YPtZn (Cmcm, No. 63) by r²SCAN -> real part of the relative permittivity at 633 nm -5.9, Im(ε) at 633 nm 14
ZrFe₄In (F4̄3m, No. 216) by r²SCAN -> real part of the relative permittivity at 633 nm 0.68, Im(ε) at 633 nm 28
TiVMo14 (Cmmm) by r²SCAN -> real part of the relative permittivity at 633 nm -2.1, Im(ε) at 633 nm 30
Y₃ZnGa₂ (P3̄m1, No. 164) by r²SCAN -> real part of the relative permittivity at 633 nm 1.0, Im(ε) at 633 nm 28
ZrV₂Ru₃ (P4/mmm, No. 123) by r²SCAN -> real part of the relative permittivity at 633 nm 20, Im(ε) at 633 nm 46
YMg₄S₅ (I4/mmm, No. 139) by r²SCAN -> real part of the relative permittivity at 633 nm 2.8, Im(ε) at 633 nm 0.72
Pt2ZrIn (Pmmn) by r²SCAN -> real part of the relative permittivity at 633 nm 3.2, Im(ε) at 633 nm 21
SrPdPtSn₂ (P4/nmm, No. 129) by r²SCAN -> real part of the relative permittivity at 633 nm -9.5, Im(ε) at 633 nm 11
TaRu₃ (R3̄m, No. 166) by r²SCAN -> real part of the relative permittivity at 633 nm -2.4, Im(ε) at 633 nm 32
Sc₅PTe₄ (R3̄m, No. 166) by r²SCAN -> real part of the relative permittivity at 633 nm 4.0, Im(ε) at 633 nm 3.8
Pt₈Al (I4/mmm, No. 139) by r²SCAN -> real part of the relative permittivity at 633 nm -15, Im(ε) at 633 nm 22
AgSn2Bi (P4/mmm) by r2SCAN+rVV10 -> real part of the relative permittivity at 633 nm -27, Im(ε) at 633 nm 25
Mg6PtAu5 (Immm) by r²SCAN -> real part of the relative permittivity at 633 nm -29, Im(ε) at 633 nm 14
La₈GeSe₇ (Fm3̄m, No. 225) by r2SCAN+rVV10 -> real part of the relative permittivity at 633 nm 1.5, Im(ε) at 633 nm 4.7
SrMgCu₂Zn (Imm2, No. 44) by r²SCAN -> real part of the relative permittivity at 633 nm -15, Im(ε) at 633 nm 11
Sc₂TaN₃ (Pnma, No. 62) by r²SCAN -> real part of the relative permittivity at 633 nm -8.6, Im(ε) at 633 nm 2.7
LaPd2Al9 (I41/amd) by r²SCAN -> real part of the relative permittivity at 633 nm -11, Im(ε) at 633 nm 25
Ag₂AuSnTe₄ (I4̄2m, No. 121) by r2SCAN+rVV10 -> real part of the relative permittivity at 633 nm 3.2, Im(ε) at 633 nm 5.4
LaMgSi₃ (Cmcm, No. 63) by r²SCAN -> real part of the relative permittivity at 633 nm -4.0, Im(ε) at 633 nm 15
Zr₃Co₂PtAl₃ (P6̄2m, No. 189) by r²SCAN -> real part of the relative permittivity at 633 nm 3.9, Im(ε) at 633 nm 31
Zr2Pd2Cu2InGa (P-4m2) by r²SCAN -> real part of the relative permittivity at 633 nm 0.00, Im(ε) at 633 nm 15
LaPdP (P6₃/mmc, No. 194) by r²SCAN -> real part of the relative permittivity at 633 nm 11, Im(ε) at 633 nm 22
Ca₂Au₇Ga (P4̄m2, No. 115) by r²SCAN -> real part of the relative permittivity at 633 nm -10, Im(ε) at 633 nm 11
La₂Ni₄Zn₅ (Fmmm, No. 69) by r²SCAN -> real part of the relative permittivity at 633 nm -3.1, Im(ε) at 633 nm 15
CaRhAl₁₁ (C2/m, No. 12) by r²SCAN -> real part of the relative permittivity at 633 nm -20, Im(ε) at 633 nm 31
SrAu3Al2 (Cmcm) by r²SCAN -> real part of the relative permittivity at 633 nm -2.7, Im(ε) at 633 nm 15
SrAg₂P₂ (I4/mmm, No. 139) by r²SCAN -> real part of the relative permittivity at 633 nm 6.7, Im(ε) at 633 nm 12
Nb₆InBi (Pm3̄, No. 200) by r²SCAN -> real part of the relative permittivity at 633 nm -0.22, Im(ε) at 633 nm 27
Y₂ZrAs₃ (I4/mmm, No. 139) by r²SCAN -> real part of the relative permittivity at 633 nm 7.9, Im(ε) at 633 nm 8.2
FeCo₂Ir (Fm3̄m, No. 225) by r²SCAN -> real part of the relative permittivity at 633 nm -2.0, Im(ε) at 633 nm 24
BaSrIr2N2 (P-4m2) by r²SCAN -> real part of the relative permittivity at 633 nm -2.3, Im(ε) at 633 nm 4.5
Tc₂Ru₅Ir (Amm2, No. 38) by r²SCAN -> real part of the relative permittivity at 633 nm 17, Im(ε) at 633 nm 48